alpha-quartz silicon dioxide (space group P3₂21, trigonal), Tc_Si, charge -1, spin 2, about C2 symmetry, nucleus: O with 2 Si at 1.60 to 1.61 Å, 3.98 Å from the atom with the most spin, mean of 2 alike
functional: DFT-HSE06
smallest-magnitude principal value of the ¹⁷O hyperfine tensor: -0.48 MHz
intermediate-magnitude principal value of the ¹⁷O hyperfine tensor: -0.52 MHz
¹⁷O principal hyperfine coupling constant (largest in magnitude): -1.18 MHz
core contribution to the ¹⁷O Fermi contact term: 0.06 MHz